BaIn2O4 (P21/c), (011) surface / DFT (r2SCAN) / ionization energy 5.02 eV
Au2SiS3 (#2), (101) surface / DFT (r2SCAN) / ionization energy 6.18 eV
Be3AlAsTe3 (#156), (11-20) surface / r²SCAN+rVV10 / ionization energy 5.51 eV
LiAl5Te8 (#5), (100) surface / r²SCAN+rVV10 / ionization energy 5.51 eV
CsHfReN4 (P-3), (0001) surface / r²SCAN+rVV10 / ionization energy 4.31 eV
half-Heusler ScNiSb, (110) surface, no spin / r²SCAN+rVV10 / ionization energy 3.96 eV
Pb2HfO6 (#13), (010) surface / DFT (r2SCAN) / ionization energy 7.38 eV
Cs2NaGdHF5 (#107), (110) surface / DFT (r2SCAN) / ionization energy 4.41 eV
CaPt3O6 (Cmmm), (021) surface / DFT (r2SCAN) / ionization energy 5.21 eV
Cu(HSO4)2 (copper(II) bisulfate) (#14), (011) surface / DFT-PBEsol / ionization energy 7.89 eV
LuHfTaN4 (#4), (101) surface / DFT (r2SCAN) / ionization energy 4.19 eV
Al2SbP (#115), (112) surface / r²SCAN+rVV10 / ionization energy 5.32 eV
BaCaSn (P4/nmm), (001) surface / DFT (r2SCAN) / ionization energy 2.22 eV
NiAs-type magnesium selenide (#194), (11-24) surface / r²SCAN+rVV10 / ionization energy 5.48 eV
Rb3BiS3 (#198), (100) surface / DFT (r2SCAN) / ionization energy 4.12 eV
Re2O7 (P21/c), (001) surface / DFT (r2SCAN) / ionization energy 9.19 eV